CCSD(T)//ωB97X-D3(BJ) gives the gas-phase dissociative electron attachment e⁻ + ReO3H → ReO3⁻ + H (remark: not checked against measurements; some of this molecule's thresholds have a large triples correction) a thermochemical threshold at 0 K of -0.03 eV.

RPBE gives Ag6 cluster on W(110) (best structure from the search, no reaction with the substrate) (remark: the same calculation in r2SCAN+rVV10 missed its lab check) a binding energy per atom relative to isolated adatoms (positive = bound) of 0.02 eV, an E_detach (one atom to an isolated adatom) of 0.05 eV, an energy per metal atom referenced to the bulk phase of the metal of -0.32 eV, a cluster binding energy per atom with respect to atoms in vacuum (> 0 if bound) of 2.33 eV, a reaction energy for dissociation into adsorbed fragments of 4 and 2 atoms of 0.05 eV and a reaction energy for dissociation into adsorbed fragments of 3 and 3 atoms of 0.09 eV.

HSE06 on r2SCAN+rVV10 geometries predicts that scandium-doped wurtzite AlN (8.33% of cation sites) (uniform switching path through layered-hexagonal, (0001) film, ε_biax = +2%, one quasirandom Al44Sc4N48 cell) (remark: not checked against measurements) has a barrier height for polarization switching of 232.9 meV per formula unit.

harmonic transition-state theory on RPBE//rev-vdW-DF2 predicts that the surface reaction CH3C(C)CH3* + O* ⟶ CH3C(C)CH2* + OH* on the Mo(110) slab has a log10 k_fwd (s⁻¹ per site, unit coverages) at 200 °C of 0.3, a log10 k_fwd (s⁻¹ per site, unit coverages) at 300 °C of 2.5, a log10 k_fwd (s⁻¹ per site, unit coverages) at 400 °C of 4.1 and a base-10 logarithm of the per-site reverse rate constant in s⁻¹ at 300 °C and unit coverages of 8.6.

rev-vdW-DF2 predicts that the band of the skeletal bend at N bonded to two C and Hf (mixed with the Hf-N stretch of N bonded to two C and Hf; rock of CH3 bonded to N; one mode per cell) at the reacting site before the step O-Hf(C5H5)(NMe2)2* → O-HfH(C5H5)(NMe2)* + MeN=CH2 (earlier: HfCp(NMe2)3 binds at O-H and loses NMe2 as HNMe2) on SiO2(101) (α-cristobalite, 4.9 single silanols/nm²) (cell area 1.6 nm²) (remark: such values missed their lab check in r2SCAN+rVV10) has a harm. freq. of 479 cm-1.

ωB97X-D3(BJ) gives gaseous FeCl2(CO)3 (name: tricarbonyldichloroiron) (remark: a ground state's spin is unsure) a minimum Hirshfeld spin population on a single CO ligand of 0.03 and a max Hirshfeld ρ_spin on one CO ligand of 0.04.

ωB97X-D3(BJ) predicts that gaseous Ru(EtCp)Me(CO)2⁺ (doublet, cation of: dicarbonyl(ethylcyclopentadienyl)(methyl)ruthenium) has a zero-point energy of 5.384 eV.

RPBE//r2SCAN+rVV10 gives the etch step (*Si)2(*SiH)SiH + H2O(g) + H2O(g) → (*Si)2SiH(OH) + *SiH2 + H2O(g) (H2O breaking the Si-Si dimer bond, with a second H2O as the proton's relay) on dimer-reconstructed Si(100)-(2×1) surface with each dimer atom capped by one H (1.18 nm² surface cell) (remark: r2SCAN+rVV10 missed its lab check on barriers) an E(TS) − E(adsorbed state) of 1.42 eV, a transition-state energy relative to the separated reactants of 1.41 eV and an activation energy of the reverse reaction, measured from the adsorbed products of 1.62 eV.

scalar-relativistic r2SCAN gives an isolated system of one neutral neon atom and one neutral sodium atom (unrestricted formalism, lowest electronic state obtained) a net number of unpaired electrons at 2.4 Å of 1, a net number of unpaired electrons at 2.6 Å of 1 and a net number of unpaired electrons at 2.8 Å of 1.

HSE06-D3(BJ)//r2SCAN+rVV10 predicts that the reaction Zr(OCH3)* + F* + Si(CH3)3(OCH3)(g) → Zr(OCH3)2* + SiF(CH3)3(g) at a top Zr atom (originally bonded to already come out onto the surface, 6.4 Å from its site, and has 6 F) on F-covered monoclinic ZrO2(-111), 18.0 F atoms/nm² (restructured surface, 1.33 nm² supercell) (remark: not checked against measurements; includes a rearrangement of the surface; the surface has many rebuilt forms, and lower ones may exist; the surface is metastable, as it has a lower form) has a ΔE_rxn for the ligand-uptake step of -0.56 eV.

LAK on r2SCAN geometries gives aluminum-doped β-Ga2O3 (C2/m) at a doping level of 6.3×10²⁰ cm⁻³ (1.67% of the gallium sites) (ordered array of neutral impurities, 6 nearest-neighbor O, pure host's r2SCAN lattice, local symmetry Cs, spin-orbit coupling neglected) (remark: not checked against measurements; another form is close in energy, and other methods may prefer it) an Ω_cell × rms electron–dopant matrix element Mkk′ for k and k′ 0.56 Å⁻¹ apart at 0.92 eV from the band edge of 33 eV Å³.

ωB97M-V/SMD//B3LYP-D4 gives H2SO4-facilitated water attack on cluster-modeled SiO2 (Si(OSiH3)(OH)2-OSiH3) with Si-O bond rupture in an aqueous medium (3 additional explicit water molecules, 1 M preassociated etchant, associative pathway) (remark: this method missed its lab check) an activation free energy at 25 °C (largest rise from the reactants or any earlier minimum) of 72.8 kJ/mol and a log₁₀(k_TST/s⁻¹) per bond (25 °C, [preassociated etchant] = 1 M) of 0.0.

detailed balance with unit sticking on r2SCAN+rVV10//rev-vdW-DF2 gives Cu(hfac)(cod) adsorbed on Al-terminated θ-CuAl2(001) (cod: 1,5-cyclooctadiene, hfac: hexafluoroacetylacetonate) (remark: the same calculation in rev-vdW-DF2 missed its lab check on binding energies; a bond is so stretched that an adsorbate may be little more than its pieces; some starts fell apart, so it may be short-lived) a log10 k_des(200 °C) in s⁻¹ of -15.3, a log10 k_des(300 °C) in s⁻¹ of -9.3 and a log10 k_des(400 °C) in s⁻¹ of -5.1.

r2SCAN + T-matrix and Boltzmann transport predicts that Zr_Ge in zinc-blende GeSi (ordered host, charge-neutral defect with zirconium relaxed off-center, defect density 1E20/cm³, 300 K, single-mode RTA) (remark: this method missed its lab check; the real, disordered material conducts heat much less well) has a ν at 50% cumulative κL of 1.4 THz and a phonon mean free path at 50% cumulative thermal conductivity of 820 nm.

PBE0-D3(BJ)//ωB97X-D3(BJ) predicts that the gas-phase dissociative electron attachment e⁻ + HfF(NMe2)3 → HfF(NMe2)2 + NMe2⁻ (remark: not checked against measurements) has a thermochemical threshold at 0 K of 3.52 eV.

r2SCAN+rVV10 predicts that BF3 adsorbed on fluorinated monoclinic HfO2(-111), with 18.3 F per nm² (coverage 0.76 per nm², intact) (remark: the surface is metastable, as it has a lower form; a bond of the surface opens) has an E_def,surf of 0.80 eV, a deformation energy of the adsorbate of 1.24 eV, an interaction energy between the deformed adsorbate and the deformed surface of -2.71 eV, a non-local dispersion part of the adsorption energy of -0.25 eV, a ZPE change on adsorption of 0.03 eV and a highest harmonic vibrational frequency of the adsorbate of 1412 cm-1.

r2SCAN+rVV10 on rescaled PBEsol geometries predicts that CoSi2(112) (CaF2 type, unreconstructed, vicinal of (111), intact Si-Co-Si terrace layer, 3rd lowest-energy edge (PBEsol, midpoint μ), min. CN = 4 at Co, ΔN_Si = −1 per period vs. bulk + terraces) (remark: not checked against measurements) has a work function Φ of 4.5 eV.

LAK on r2SCAN geometries gives an O atom (bonded to 2 In and 1 Zn; 3.54 Å from the defect) at interstitial H (charge +1; as a hydroxyl; nearest metals Ga at 2.5 Å, Zn at 2.6 Å, In at 2.8 Å, In at 2.8 Å and In at 3.0 Å) in amorphous In-Ga-Zn-O (In:Ga:Zn = 2:2:1) (remark: such values missed their lab check; a learned potential made the glass) a ¹⁷O quadrupolar coupling constant C_Q of 4.32 MHz.

HSE predicts that Sn on Se's site in zinc-blende ZnSe (F-43m) (remark: a further charge may be stable; a charge may not be stable) has a lowest stable net charge of -2 e.

r²SCAN gives an O atom (bonded to 3 Ga; 3.28 Å from the defect) at interstitial H (charge -1; as a hydroxyl; nearest metals In at 2.6 Å, Zn at 2.6 Å, Ga at 2.7 Å, Ga at 2.8 Å and In at 3.0 Å) in amorphous-phase InGaZnO4 (remark: such values missed their lab check; a learned potential made the glass; metals trap two of the electrons, and in HSE06 such forms are almost never as stable as charge +1; includes a lasting rearrangement of the glass) a ¹⁷O quadrupolar coupling constant C_Q of 4.24 MHz and an electric-field-gradient (EFG) asymmetry η of 0.46.

GGA-PBEsol predicts that Na_C in 4H-SiC (P63mc) (4H structure, Na relaxed to an interstitial-like position next to the vacant hexagonal carbon site, defect charge +3) (remark: from a small supercell, whose images affect the defect strongly) has an interatomic distance between Na and the closest of the silicon atoms neighboring it or its unrelaxed position of 2.28 angstrom, a d(Na–C) for the 2 closest C neighboring Na or its starting site of 2.34 angstrom, a Na–Si distance for the 2nd to 3rd nearest Si atoms among the neighbors of Na and of its initial site of 2.39 angstrom, a distance r(Na–C) to the 3rd–4th nearest C (counting atoms neighbouring Na or its initial position) of 2.47 angstrom and a d(Na–Si) for the 4th closest Si atom among the neighbours of Na and of its initial site of 3.04 angstrom.

ωB97M-V//ωB97X-D3(BJ) gives the gas-phase reaction TaCl3Br⁻ → TaCl2Br + Cl⁻ (remark: not checked against measurements; a ground state's spin is unsure) a ΔE_diss(0 K) of 2.87 eV.

scalar-relativistic r2SCAN predicts that an isolated pair of neutral Mn and Os atoms (lowest electronic state found, spin-unrestricted) has a net number of unpaired electrons at 1.3 Å of 3, a net number of unpaired electrons at 1.4 Å of 3, a net number of unpaired electrons at 1.5 Å of 3, a net number of unpaired electrons at 1.6 Å of 3 and a net number of unpaired electrons at 1.8 Å of 3.

r2SCAN with semicore states gives a Zn atom (bonded to 4 O at 1.96 to 2.03 Å) in amorphous In-Ga-Zn-O (In:Ga:Zn = 3:1:2) (non-defective cell, melt-quench realization 5) (remark: such values missed their lab check; a learned potential made the glass) a C_Q(⁶⁷Zn) of -4.3 MHz.